Computed values

With B3LYP-D4/C-PCM, we obtain for the fourth transition state in the aqueous oxidation of the Si-Sn bond of SiF3-SnH3 (a cluster model of SiGeSn) by HO2⁻ (3 further explicit waters, etchant at 1 mol/L, multistep oxidation; at this point: H transfer) a distance between the central Si and the leaving Sn of 4.857 Å and an imaginary-mode frequency ν_i (magnitude) of 77 cm^-1.
Calculations on the reaction SiBr2Cl2* → SiBr2Cl* + Cl* on Si-terminated Mo5Si3(110) with r²SCAN+rVV10//rev-vdW-DF2 (remark: the same calculation in rev-vdW-DF2 missed its lab check) yield an activation barrier relative to the adsorbed reactant of 0.61 eV and a transition-state energy relative to the gas-phase reactant of 0.10 eV.